The (P(Si)–O(i)) defect complex in β-Si3N4 (in its lowest form at each charge) was studied in DD-r2SCAN (remark: the pair may not be bound; not checked against measurements), where its ΔV_rel (q = +1, EF = EV) equals 3.4 Å3, its relaxation volume (charge state +1, electron reservoir at the CBM) equals 5.7 Å3, its slope of defect formation energy vs. (001) biaxial tensile strain, charge state +1, Fermi level at VBM equals -144 meV/%, its lowest slope of formation energy vs. tensile strain among defect orientations, uniaxial stress along [100], charge +1, Fermi level at the valence band maximum equals -173 meV/% and its maximum strain derivative of the defect formation energy over orientations, uniaxial tension along [100], charge state +1, Fermi level at the VBM equals 36 meV/%.

the gas-phase ion-pair formation e⁻ + BCl(NH3) → B(NH3)⁺ + Cl⁻ + e⁻ was studied in r2SCAN-D4//ωB97X-D3(BJ) (remark: not checked against measurements), where its thermochemical threshold Eth(0 K) equals 7.48 eV.

Within r2SCAN+rVV10//rev-vdW-DF2, splitting of chemisorbed Co(CH2CHCH2) into a cobalt adatom and adsorbed CH2CHCH2 on Co(0001) (remark: this method puts whole depositions too far uphill) is found to have a reaction energy with each species adsorbed separately of -0.40 eV.

the formation of [Zn(C3H4N2)(OH)(H2O)3]⁺ from [Zn(H2O)6]²⁺ and C3H3N2⁻ with release of 2 H2O in aqueous solution (ligand, in any protonation state: pyrazole) was studied in ωB97M-V/SMD//B3LYP-D4 with 12 explicit outer waters plus a DLPNO-CCSD(T) correction found without them (remark: the same calculation in ωB97M-V/SMD missed its lab check; the method's mean absolute error on like measurements is 2.3 log units), where its base-10 logarithm of the binding constant K at 25 °C equals 9.9.

Within r2SCAN meta-GGA, an O atom (of a hydroxyl; neighbours Ga at 1.87 Å (which has 4 O), Ga at 2.22 Å (4 O), In at 2.36 Å (6 O); H at 0.987 Å; 0.99 Å from the defect) at interstitial H (charge -1; as a hydroxyl; nearest metals Ga at 2.4 Å, Ga at 2.5 Å, In at 2.7 Å, In at 2.7 Å and Ga at 2.7 Å) in amorphous In-Ga mixed oxide with a molar In-to-Ga ratio of 1:1 (remark: such values missed their lab check; a learned potential made the glass; metals trap two of the electrons, and in HSE06 such forms are almost never as stable as charge +1; includes a lasting rearrangement of the glass) is found to have a ¹⁷O quadrupole coupling constant (C_Q) of -4.97 MHz and a quadrupolar asymmetry of 0.34.

the gas-phase reaction Ti(NMe2)3 → Ti(NMe2)2 + NMe2 was studied in PBE0-D3(BJ), where its r(Ti-N), leaving ligand, reactant geometry equals 1.913 Å, its total bond order to the leaving ligand (Wiberg-Mayer analysis) equals 0.94, its relaxed bond stiffness (inverse compliance) of the bond being cleaved equals 293 N/m, its QTAIM charge of the leaving ligand in the reactant equals -0.58 e and its electronic dissociation energy to unrelaxed fragments equals 355 kJ mol⁻¹.

Within r2SCAN+rVV10, the reaction O-H* + Hf(NMe2)4 → O-Hf(NMe2)3* + HNMe2 (first ligand exchange) on hydroxylated wurtzite ZnO(0001) surface with a bridging OH density of 5.6 nm⁻² (1.08 nm² cell) (remark: the polar slab has an unscreened field) is found to have an interatomic distance of the newly created Hf-O bond in the reaction product of 1.88 Å.

Ta2N (space group P-3m1) (r2SCAN structure) was studied in DFT (PBEsol), where its ballistic conductance per unit area across the (0001) plane equals 0.906 ×10¹⁵ S/m², its ballistic conductance per unit area across the (10-10) plane equals 0.695 ×10¹⁵ S/m², its ballistic conductance per unit area across the (11-20) plane equals 0.695 ×10¹⁵ S/m² and its ballistic conductance per unit area across the (10-11) plane equals 0.747 ×10¹⁵ S/m².

Within TASK on r2SCAN geometries, the single Shockley stacking fault (1SSF) (3,1) on the (0001) plane of SiC (space group P63mc, hexagonal) (4H polytype, Zhdanov numbers counted towards the Si face, under 2% compressive biaxial strain in the plane, repeated every 51 Å) (remark: not checked against measurements; a shift away from the gap comes only from the repetition) is found to have a theoretical band gap reduction of 0.157 eV, a VBM shift relative to the perfect crystal of -0.003 eV and a ΔEc relative to the perfect crystal (positive = higher in energy) of -0.161 eV.

rutile-type TiO2 ((101) film at +3% biaxial strain, space group P1, the ideal rutile cell's axes, single domain at 0 K and fixed strain) was studied in DFT (PBEsol) (remark: the same calculation in r2SCAN+rVV10 missed its lab check; undoped rutile TiO2 comes out much too soft), where its lowest principal value of the static dielectric constant κ equals 100, its middle eigenvalue of ε_static equals 123 and its largest principal zero-frequency dielectric constant equals 345.

The reaction O-H* + Ru(EtCp)2 → O-Ru(EtCp)* + EtCpH (Ru(EtCp)2 = bis(ethylcyclopentadienyl)ruthenium) at a full inhibitor layer of trimethoxy(propyl)silane (bound by Si(nPr)(OMe)3 + H* → SiC5H13O2* + CH4O; 2.8 per nm²) on a-SiO2 slab with 4.1 surface OH per nm² (1.45 nm² cell, gas at 10 Pa) was studied in transition-state theory on r2SCAN+rVV10 (remark: not checked against measurements; from a constrained structure, not a true saddle; one patch of a glass that a learned potential made; the slab has a lower form; with estimated vibrations), where its base-10 logarithm of the Arrhenius A factor for reaction from the adsorbed precursor state in s⁻¹ at 250 °C equals 11.1 and its decadic logarithm of the rate coefficient in s⁻¹ for reaction out of the adsorbed state at 250 °C equals -54.5.

SiH2I2 + HCl → SiH2ClI + HI (gas-phase protonolysis) was studied in CCSD(T)//ωB97X-D3(BJ) (remark: the same calculation in ωB97M-V missed its lab check on activation energies; its basis overbinds saddles with such heavy atoms, so the barrier is probably too low), where its singlet TS enthalpy relative to isolated reactants (T = 298 K) equals 147.6 kJ mol⁻¹.